Computed values

Q: What does ωB97M(2)//PBE0-D3(BJ) give for the gas-phase reaction Si(NEt2)4 + H2S → Si(NEt2)3(SH) + HNEt2 (remark: not checked against measurements)?
A: The ΔH(298 K) of reaction is -2.5 kJ/mol.

Q: What does PW6B95-D3(BJ)//ωB97X-D3(BJ) give for the gas-phase formation of GeCl3SiH3 and SiH3Cl from GeCl4 and Si2H6 by silylation (remark: not checked against measurements)?
A: The molar reaction enthalpy Δ_rH at T = 298 K is -54.5 kJ/mol.

Q: What does CCSD(T)//PBE0-D3(BJ) give for the gas-phase reaction BiH2(OMe) → BiH3 + HCHO (remark: not checked against measurements)?
A: The ΔH(298 K) of reaction is 76.5 kJ/mol.

Q: What does CCSD(T)//PBE0-D3(BJ) give for the gas-phase reaction Al(Me-amd)Cl2 → Al(Me-amd)Cl + Cl (Me-amd: N,N'-dimethylacetamidinate) (remark: not checked against measurements)?
A: The enthalpy change for the reaction at 298 K is 515.1 kJ/mol.

Task: estimate the RPBE//PBE0-D3(BJ) result for the gas-phase reaction cyclo[C(CH3)(SiH3)CHCHCHCH] → cyclo[C(SiH3)CHCHCHCH] + CH3 (remark: not checked against measurements).
Answer: enthalpy change for the reaction at 298 K 254.3 kJ/mol

Task: estimate the optB88-vdW//PBE0-D3(BJ) result for the gas-phase reaction BHBr2 → BHBr + Br (remark: not checked against measurements).
Answer: enthalpy change for the reaction at 298 K 418.3 kJ/mol

Task: estimate the r2SCAN-D4//PBE0-D3(BJ) result for the gas-phase reaction MeCpH → cyclo[C(CH2)CHCHCHCH] + H2 (MeCpH: 1-methylcyclopentadiene) (remark: not checked against measurements).
Answer: enthalpy change for the reaction at 298 K 120.7 kJ/mol

Task: estimate the ωB97M(2)//PBE0-D3(BJ) result for the gas-phase reaction MgMe2 + H2O → MgMe(OH) + CH4 (remark: not checked against measurements).
Answer: ΔH(298 K) of reaction -137.0 kJ/mol